Q: What does SevenNet-0 (machine-learned potential) give for Ba2TlSbO6 (space group I4/m)?
A: The wavenumber of the lowest-lying optical phonon at the Brillouin zone centre (negative if imaginary) is 44.51 cm⁻¹.